Calculated properties

Compound & Theory & Stretched Ti-O bond length in the TS geometry (bond breaking) [Å] & Absolute value of the transition-state imaginary frequency, frozen slab [1/cm] & net QTAIM charge on the adsorbate in the transition state [e] & E$_{ZPE}$(TS) − E$_{ZPE}$(IS) [eV] \\
\hline
reaction Ti(CH3CH(CH3)O)2* → Ti(CH3CH(CH3)O)* + CH3CH(CH3)O* on Si/Ti-terminated C54-TiSi2(131) (axes a < b < c) & rev-vdW-DF2 & 2.88 & 97 & 0.29 & -0.01 \\